Calculations on orthorhombic Pb₂IrRhN₂ (space group Pmmm) with HSE (remark: without LO-TO splitting) yield a highest phonon wavenumber at q = 0 (without LO–TO splitting) of 851 1/cm.
Calculations on trigonal CaNi₂LiZn₂ (space group P-3m1) with PBEsol+DMFT yield a largest screened d-shell local moment in the paramagnetic phase of 0.037 μ_B, a maximum short-time (τ = 0) d-shell moment of 0.846 μ_B and a mass enhancement m*/m of 1.130.
Calculations on Al3AsSb2 (space group I-4m2) (-3.6% biaxial strain in the (001) plane, other dimensions held) with HSE yield a computed bandgap energy of 1.51 eV.
With SG4, we obtain for rhombohedral Ca₂AuZn₃ (space group R-3m) a D(E) averaged from about 0.2 eV below to about 0.2 eV above EF of 0.522 states/eV per atom.
Calculations on RbRhTe2 (space group R-3m) with HSE yield a ρ_calc of 6.301 g/cm³, a mean nearest-neighbour distance of 2.922 Å, a lattice constant a of 4.106 Å, a unit-cell edge length c of 24.02 Å and an average of the 6 shortest interatomic distances from the Rb site of 3.616 Å.
Calculations on cubic BaCu₂ (space group Fd-3m) with GGA-PBEsol yield a Drude ħω_p (rms average over x, y and z) of 2.764 eV, a ⟨ρλ⟩ (orientational average) of 27.96 10⁻¹⁶ Ω m², a VRH Poisson's ratio of 0.352, a longitudinal sound speed in the polycrystalline material of 3.229 km/s, an aggregate shear-wave velocity VS of 1.542 km/s and a Debye temperature from elastic constants of 190.5 K.
Calculations on MgCd5S4TeSe (space group Cm) with r²SCAN yield a conduction-band effective mass of 0.16 m_0.
Calculations on tetragonal Zr₂SiAsTe₂ (space group P-4m2) (+1.5% (001) biaxial strain) with r2SCAN+D3(BJ) yield a lowest zone-centre optic mode frequency (negative when imaginary) of 68.17 1/cm.
Calculations on monoclinic Li₂TeIBr₅ (space group Cm) (-2% [100] uniaxial strain) with r2SCAN+D3(BJ) yield a volume of 28.7 Å³ per atom.
With GAM, we obtain for PtCoO₂ delafossite (+0.75% [0001]/[11-20] shear strain) a D(E) averaged from about 0.2 eV below to about 0.2 eV above EF of 0.272 states/eV per atom, an avg. Fermi velocity vF of 3.911 10⁵ m/s, a strain energy of 0.114 meV/atom and a shear stress of 0.528 GPa.
With r2SCAN+D3(BJ)-ATM, we obtain for BaCu2SiSe2Te2 (space group C2) an orientationally averaged effective hole mass (harmonic average) of 1.525 m_0.
Calculations on trigonal CsAg₂ScP₂O₈ (space group P-3m1) with HSE yield a computed bandgap energy of 4.11 eV.
Calculations on tetragonal TiCuAg (space group I4mm) with r²SCAN yield a magnetic moment per atom of 0.21 μB/atom.
With WC, we obtain for hexagonal NaNbO₂ (space group P6₃/mmc) a computed bandgap energy of 1.38 eV.
Calculations on monoclinic BeCd₃Te₄ (space group Cm) with GGA-PBEsol yield a K0 of 44 GPa.
Calculations on rhombohedral LaCu (space group R-3m) (using the SrCu cell parameters) with GGA-PBEsol (remark: doubtful) yield an avg. Fermi velocity vF of 2.577 10⁵ m/s, a Drude ħω_p (rms average over x, y and z) of 2.558 eV and a free-carrier plasma energy in the ab plane of 2.782 eV.
Calculations on CsAuZnSe2 (space group Cmme) with GGA-PBEsol yield a lowest zone-centre optic mode frequency (negative when imaginary) of 38.33 1/cm, a ⟨ε∞⟩ of 6.288 and a direction-averaged n(0) of 2.507.
Calculations on tetragonal Na₂HgSiTe₄ (space group I-42m) with vdW-DF3-opt2 yield a lowest zone-centre optic mode frequency (negative when imaginary) of 19.54 1/cm.
With HSE, we obtain for tetragonal CsKS (space group P4₂/mmc) (remark: without LO-TO splitting) a highest phonon wavenumber at q = 0 (without LO–TO splitting) of 178 1/cm.
With r²SCAN, we obtain for trigonal InB₂P₃ (space group P3m1) an E_f of -0.09 eV atom⁻¹.
Calculations on Cd3In2GaP3Se3 (space group Cm) with HISS yield a K0 of 67 GPa.
Calculations on orthorhombic NaLi₅Br₂I₄ (space group Cmmm) with r²SCAN yield a volume of 26.3 Å³ per atom.
Calculations on rhombohedral ordered CdS₀.₅Se₀.₂₅Te₀.₂₅ (space group R3m) with Stillinger-Weber (force field) yield a lowest zone-centre optic mode frequency (negative when imaginary) of 47.29 1/cm.
Calculations on Na3Cu2AuC6 (space group C2/m) with r2SCAN+SOC yield a volume of 17.3 Å³ per atom.
With r2SCAN+SOC, we obtain for orthorhombic ordered BaZn₀.₅Cd₁.₅Ge₂ (space group C222) a D(E) averaged from about 0.2 eV below to about 0.2 eV above EF of 0.187 states/eV per atom.
With MACE-MPA-0 (machine-learned potential), we obtain for tetragonal Ca₄Bi₂O (space group I4/mmm) (+4.5% [001]/[110] shear strain) a strain energy of 5.108 meV/atom and a shear stress of 1.273 GPa.
With PET-OMAD-S (machine-learned potential), we obtain for RbIrSe2 (space group R-3m) a K0 of 66 GPa.
With PET-MAD-S 1.6 (machine-learned potential), we obtain for trigonal ordered Ba₀.₅Ca₀.₅LiP (space group P-3m1) (remark: without LO-TO splitting) a highest phonon wavenumber at q = 0 (without LO–TO splitting) of 407 1/cm.
With GGA-PBEsol, we obtain for trigonal Sc₂ZrN₃ (space group P-3m1) a computed bandgap energy of 0.00 eV.
Calculations on LaMnCoP2 (space group I-4m2) with GGA-PBEsol yield a ρ_calc of 6.770 g/cm³, a mean nearest-neighbour distance of 2.376 Å, a lattice constant a of 3.787 Å, a unit-cell edge length c of 10.77 Å and an average of the 22 shortest interatomic distances from the La site of 3.362 Å.
Calculations on rhombohedral CdScAsS (space group R3m) with mBEEF yield a volume of 27.5 Å³ per atom.
With GGA-PBEsol, we obtain for BeZnTeS (space group Cm) a conduction-band effective mass of 0.37 m_0.